Simulation summary

PtAl2 [Fm-3m], free-standing 0.56 nm diameter [110] nanowire, 6 atoms per repeat, as Al4Pt2, 300 K, current along the wire / PBEsol on rescaled r²SCAN geometries (remark: not checked against measurements; partly reconstructed from the ideal cut; very sensitive to the Fermi level) / Sharvin conductance 3.56 G₀ / area-normalized ballistic conductance 1.12 ×10¹⁵ S/m² / (G_bal/A)/(G_bal/A)_bulk 1.26 / ratio of electrical conductivity to that of the bulk for a common constant relaxation time 0.836
TiAl [P4/mmm], free-standing [110] NW (diameter 0.93 nm), four-atom-cell indices, 12 atoms/period as Al₆Ti₆, 300 K, current along the axis / DFT-r2SCAN (remark: not checked against measurements; a lower magnetic state may have been missed; magnetic here, unlike the bulk, perhaps spuriously) / Sharvin conductance 3.00 G₀ / area-normalized ballistic conductance 0.339 ×10¹⁵ S/m² / (G_bal/A)/(G_bal/A)_bulk 0.403 / ratio of electrical conductivity to that of the bulk for a common constant relaxation time 0.268 / proportion of the ballistic conductance G_bal in the spin channel with the higher transmission 50 %